Compound; System; Theory; Remark; Isotropic ¹¹B hyperfine coupling a [MHz]; Axial ¹¹B hyperfine coupling b (A∥ = a + 2b) [MHz]
c-BN; Ti atom occupying a B lattice site (Ti_{B}), charge -1, spin 1, about Td symmetry, nucleus: B with 4 N at 1.56 to 1.57 Å, 4.42 Å from the atom with the most spin, mean of 24 alike; HSE; in a test radical the isotropic part was over 25% off the all-electron value; 0.24; 0.27